r2SCAN+SOC predicts that tetragonal La2Pd4P3 (100) (No. 119) (t_film = 4.2 Å) has a DOS within ~0.2 eV of EF of 0.628 states/eV per atom.
r2SCAN gives the (110) surface of Ta3TiVC5 (I4mm) (4.4 Å film) a DOS within ~0.2 eV of EF of 0.395 states/eV per atom.